Computed values

Compound; Symmetry; Case; Method; Remark; Result
zinc-blende gallium monoarsenide; F-43m; N_As–Se_As center, charge 0, spin 1/2, about Cs symmetry, nucleus: Ga with 1 N at 2.06 Å and 3 As at 2.50 to 2.52 Å, 3.36 Å from the atom with the most spin, mean of 2 alike; DD-PBE0 on HSE06 geometries; "this charge is never the stable one; the cell is far too small for this state"; net spin on the atom (in its Voronoi cell) 0.048 electrons
monoclinic HfO2; P21/c; Mg on Hf's site, charge +1, 1 unpaired electron; r2SCAN + T-matrix; "not checked against measurements; the defect's scattering is probably a little low; a charged defect's resonance can depend on the cell's size; leaves out scattering by the defect's spin or reorientation; the host's anharmonic force constants fit less well than usual; rough, as a distortion around the defect is nearly unstable"; lowest resonant phonon-scattering frequency (sharp or broad, from the scattering phase shifts) 2.1 THz
amorphous InGaZnO4 with 6.9 OH per nm²; -; "band of the symmetric W-O stretch of O bonded to Ga and W (mixed with the Ga-O stretch of O bonded to Ga and W; one mode per cell) at the reacting site after the step O-H* + O-WF5* → (O)2WF4* + HF (earlier: WF6 binds at O-H and loses F as HF), 1.2 nm² cell"; PBEsol; "not checked against measurements; one small patch, and a learned potential made the glass; the product may have lower forms; rough, from few k-points"; infrared intensity (per cell, summed over both in-plane directions) 630 km/mol
amorphous In-Ga-Zn oxide (In:Ga:Zn = 2:1:2); -; "O atom (bonded to 1 In, 1 Ga and 1 Zn; 3.17 Å from the defect) at interstitial H (charge +1; as a hydroxyl; nearest metals Zn at 2.4 Å, Zn at 2.5 Å, Zn at 2.5 Å, In at 2.6 Å and In at 3.0 Å)"; LAK on r2SCAN geometries; "such values missed their lab check; a learned potential made the glass; includes a lasting rearrangement of the glass"; quadrupole coupling C_Q of ¹⁷O -4.28 MHz